First-principles data

HSE06 ΔSCF on r²SCAN geometries predicts that a Zn atom (neighbours O at 1.89, 2.01, 2.02 and 2.03 Å; nearest metal Zn at 2.72 Å; 2.65 Å from the defect) at an O vacancy (charge +2; the missing O was bonded to 1 In and 3 Zn; nearest metals Zn at 1.9 Å, Zn at 2.3 Å, In at 2.3 Å, Zn at 2.6 Å and Zn at 2.9 Å) in amorphous InZnO_x (In/Zn = 1/2) (remark: not checked against measurements; a learned potential made the glass; without the cell's charged background, about 0.2 eV higher per unit of positive charge) has a core-level Zn 2p binding-energy shift (relative to its element's mean in the defect-free film) of 0.12 eV.
r2SCAN gives a Ga atom (bonded to 4 O; 3.24 Å from the defect) at an O vacancy holding two H (charge 0; as two H on metals; the missing O was bonded to 1 In, 1 Ga and 2 Zn; nearest metals Ga at 1.8 Å, Zn at 2.1 Å, In at 2.4 Å, Zn at 2.6 Å and Ga at 3.3 Å) in amorphous In-Ga-Zn-O (In:Ga:Zn = 1:1:4) (remark: not checked against measurements; a learned potential made the glass; with the core hole its sign may differ) an initial-state Ga 1s binding-energy shift (relative to its element's mean in the defect-free film) of -0.25 eV and an initial-state Ga 1s binding-energy shift (relative to the same atom without the defect) of 0.07 eV.
B3LYP-D4/C-PCM gives the intermediate in the aqueous cleavage of the Si-Si bond of Si(SiH3)3-SiH3 (a cluster model of silicon) by F⁻ with NH4⁺ (3 further explicit waters, etchant at 1 mol/L, its parts already together, direct path with no adduct; at this point: with the bond broken and a new group on the center) a Si-Si distance (bond to the leaving group) of 3.660 Å, a Si-F distance (new bond) of 1.701 Å and an angle between the new bond and the bond to the leaving group of 176 degrees.
RPBE//rev-vdW-DF2 gives dissociation of adsorbed Mo((CH3)3CN)2(N(CH3)2)2 into Mo((CH3)3CN)(N(CH3)2)2 and (CH3)3CN, both adsorbed, on molybdenum (321) precovered by 7.8 O atoms per square nanometre (lateral cell area: 1.67 nm²) an energy of the transition state relative to the gas-phase reactant of 1.73 eV.
DD-PBE0 on HSE06 geometries predicts that C on Si's site next to Si on C's site in 4H-SiC in P63mc (4H polytype, charge +1, spin 1/2, on the hexagonal site of C and the quasi-cubic site of Si, about Cs symmetry) has a net spin on all the C atoms of 0.49 electrons and a net spin on all the Si atoms of 0.51 electrons.
HSE06 predicts that a Ga-for-In substitution complexed with a W-for-In substitution in bixbyite In2O3 (minimum-energy configuration at every charge state) (remark: an unsure charge correction; not checked against measurements) has a relaxation volume (charge +3, Fermi level at the valence band top) of -7.1 Å³ and a relaxation volume (charge +3, Fermi level at the conduction band bottom) of 10.7 Å³.
LAK on r²SCAN geometries gives an In atom (bonded to 5 O at 2.09 to 2.20 Å) in amorphous In-Ga-Zn-O (In:Ga:Zn = 5:1:6) (quenched sample no. 6, free of defects) (remark: such values missed their lab check, which had only other elements; a learned potential made the glass) a quadrupole coupling C_Q of ¹¹⁵In of -121 MHz.
r²SCAN+rVV10 gives a gain peak (mostly the antisymmetric C-H stretch of CH3 bonded to N; the lower in wavenumber of 2 such) in the infrared difference spectrum (after less before, reacting groups only, field normal to the surface, 20 cm-1 line width) of the step Ti(NMe2)4 → Ti(NMe2)3* + NMe2* on bare Ru(0001) (1.0 nm² cell) (remark: not checked against measurements; the product may have lower forms) an infrared intensity gained (per cell, as that of one line of the same height) of 71 km/mol.